First-principles data

Compound	Symmetry	Case	Functional	Remark	Result
Rb3PtH5	P4/mbm, tetragonal	conduction-band electrons	r2SCAN+SOC	-	Seebeck coefficient at 300 K (doping 1e+18 per cm³) -628 μV/K; Seebeck coefficient at 300 K (doping 1e+19 per cm³) -430 μV/K; Seebeck coefficient at 300 K (doping 1e+20 per cm³) -237 μV/K; Seebeck coefficient at 300 K (doping 1e+21 per cm³) -72 μV/K
InAl4S7	Pmn21	-	r2SCAN meta-GGA	-	mean phonon frequency (In) 85 cm-1; mean phonon frequency (Al) 328 cm-1; mean phonon frequency (S) 250 cm-1
HgCdSeS	R3m, rhombohedral	valence-band holes	HSE06+SOC	-	Seebeck coefficient at 900 K (doping 1e+18 per cm³) 89 μV/K; Seebeck coefficient at 900 K (doping 1e+19 per cm³) 421 μV/K; Seebeck coefficient at 900 K (doping 1e+20 per cm³) 251 μV/K; Seebeck coefficient at 900 K (doping 1e+21 per cm³) 111 μV/K
kyawthuite (BiSbO4)	C2/c	-	r2SCAN meta-GGA	-	highest phonon frequency 782 cm-1; mean phonon frequency 351 cm-1; Debye temperature of the mean phonon frequency 674 K; widest phonon gap 33 cm-1; zero point energy 65.4 meV/atom; isochoric specific heat at 298 K 0.291 J/(g K)
SrMg2Sb2	P-3m1, trigonal	at 300 K	r2SCAN+rVV10	-	cubic forces at classical thermal displacements percent of harmonic 20; four phonon percent of heat carrying phonons scattering 11; tunnelling percent of conductivity 1
AgCr3O8	C2/m, monoclinic	-	r2SCAN+U	-	calculated band gap 1.4 eV
LaAlO3	Imma, orthorhombic	at 600 K	r2SCAN meta-GGA	-	lattice thermal conductivity 5.6 W/(m K); isotopically pure lattice thermal conductivity 5.6 W/(m K); lattice thermal conductivity in 100 nm grains 5.2 W/(m K); lattice thermal diffusivity 1.6 mm²/s; isochoric heat capacity 3.50 MJ/(m³ K); heat capacity weighted anharmonic linewidth percent of frequency 4.7
NiGe(BO3)2	R-3, rhombohedral	at 600 K	r2SCAN+U	-	lattice thermal conductivity within one 100 nm grain (a) 8.5 W/(m K); lattice thermal conductivity within one 100 nm grain (b) 8.5 W/(m K); lattice thermal conductivity within one 100 nm grain (c) 5.5 W/(m K)
In4P6N12S	Cm, monoclinic	-	r2SCAN meta-GGA	-	electronic permittivity 5.52; ionic permittivity 8.65; refractive index 2.35; birefringence 0.090; reflectance below the gap 0.162; electronic polarisability 44.6 Å³ per formula unit
SrHfF6	P21/c, monoclinic	-	r2SCAN meta-GGA	-	vibrational free energy (50 K) 47 meV/atom; vibrational free energy (100 K) 43 meV/atom; vibrational free energy (200 K) 28 meV/atom; vibrational free energy (298 K) 3 meV/atom; vibrational free energy (600 K) -113 meV/atom; vibrational free energy (1000 K) -324 meV/atom
K2Pb2Ge2O7	P-3	-	r2SCAN meta-GGA	-	energy above hull 0.0 meV/atom; cohesive energy 4.45 eV/atom; density 5.43 g/cm³; formation energy with spin-orbit coupling -1.728 eV/atom
Ag2Al2Te3S	C2, monoclinic	-	r2SCAN and r2SCAN+rVV10	signs depend on the cell's orientation	Pockels coefficient (r61) 1.62 pm/V; Pockels coefficient (r22) -0.37 pm/V